DFT results

Within r2SCAN+rVV10, a rearranged configuration of a-InGaZnO4 with surface OH after HF adsorption at 3.4 molecules/nm² (1.16 nm² cell) (remark: a rebuilt layer, which a real surface needn't reach; from a provisional projection; one patch of a glass that a learned potential made) is found to have an initial mean ICOHP of intact Ga–O backbonds, surface Ga later bonded to 1 added F of -6.07 eV and a mean ICOHP per intact Ga–O back bond in the modified surface, surface Ga carrying 1 added F of -5.49 eV.

initially bare MgO(100) after substitution of 2.8 O per nm², each by 2 Br (1.41 nm² cell) was studied in r2SCAN+rVV10 (remark: a rebuilt layer, which a real surface needn't reach; from a provisional projection), where its initial mean ICOHP of intact Mg–O backbonds, surface Mg later bonded to 1 added Br equals -1.37 eV and its mean ICOHP per intact Mg–O back bond in the modified surface, surface Mg carrying 1 added Br equals -1.38 eV.

Within r2SCAN+rVV10, F-substituted, initially bare wurtzite ZnO(10-10) (6.0 O nm⁻² removed, 2 F added per O removed) (1.34 nm² cell) (remark: from a provisional projection) is found to have an initial mean ICOHP of intact Zn–O backbonds, surface Zn later bonded to 1 added F of -2.23 eV and a mean ICOHP per intact Zn–O back bond in the modified surface, surface Zn carrying 1 added F of -2.06 eV.

Within r2SCAN+rVV10, a rearranged form of hydroxylated hexagonal La2O3(0001), with OH, after replacing 5.0 OH per nm² by Cl (1.20 nm² cell) (remark: a rebuilt layer, which a real surface needn't reach; from a provisional projection) is found to have an initial mean ICOHP of intact La–O backbonds, surface La later bonded to 2 added Cl of -3.24 eV and a mean ICOHP per intact La–O back bond in the modified surface, surface La carrying 2 added Cl of -3.01 eV.

initially bare amorphous HfO2, after adsorbing 2.5 HF per nm² (1.20 nm² cell) was studied in r2SCAN+rVV10 (remark: a rebuilt layer, which a real surface needn't reach; from a provisional projection; one patch of a glass that a learned potential made), where its initial mean ICOHP of intact Hf–O backbonds, surface Hf later bonded to 1 added F equals -5.56 eV and its mean ICOHP per intact Hf–O back bond in the modified surface, surface Hf carrying 1 added F equals -4.59 eV.

a rearranged form of bare β-Ga2O3(010), after replacing 5.1 O per nm² by S (1.37 nm² cell) was studied in r2SCAN+rVV10 (remark: from a provisional projection), where its initial mean ICOHP of intact Ga–O backbonds, surface Ga later bonded to 2 added S equals -4.27 eV and its mean ICOHP per intact Ga–O back bond in the modified surface, surface Ga carrying 2 added S equals -4.32 eV.

hydroxylated bixbyite In2O3(111), with 3.4 bridging OH per nm², after adsorbing 2.3 HF per nm² (1.78 nm² cell) was studied in r2SCAN+rVV10 (remark: a rebuilt layer, which a real surface needn't reach; from a provisional projection), where its initial mean ICOHP of intact In–O backbonds, surface In later bonded to 1 added F equals -3.59 eV and its mean ICOHP per intact In–O back bond in the modified surface, surface In carrying 1 added F equals -3.31 eV.

initially bare α-Al2O3(0001), after adsorbing 0.7 HCl per nm² (1.37 nm² cell) was studied in r2SCAN+rVV10 (remark: from a provisional projection), where its initial mean ICOHP of intact Al–O backbonds, surface Al later bonded to 1 added Cl equals -6.94 eV and its mean ICOHP per intact Al–O back bond in the modified surface, surface Al carrying 1 added Cl equals -5.66 eV.

Within r2SCAN+rVV10, α-quartz SiO2(0001) after exchange of 0.7 O/nm² for Cl at a Cl:O ratio of 2:1, starting from the bare siloxane termination (1.44 nm² cell) (remark: from a provisional projection) is found to have an initial mean ICOHP of intact Si–O backbonds, surface Si later bonded to 1 added Cl of -9.12 eV and a mean ICOHP per intact Si–O back bond in the modified surface, surface Si carrying 1 added Cl of -8.92 eV.

initially bare C-type (bixbyite) Y2O3(111) after HCl adsorption to a surface coverage of 6.2 per square nanometer (1.94 nm² cell) was studied in r2SCAN+rVV10 (remark: a rebuilt layer, which a real surface needn't reach; from a provisional projection), where its initial mean ICOHP of intact Y–O backbonds, surface Y later bonded to 1 added Cl equals -3.66 eV and its mean ICOHP per intact Y–O back bond in the modified surface, surface Y carrying 1 added Cl equals -3.28 eV.